Simulation summary

At the r2SCAN level, YMoAlC (C2/c, No. 15) shows a magnetization M of 0.00 μB/atom.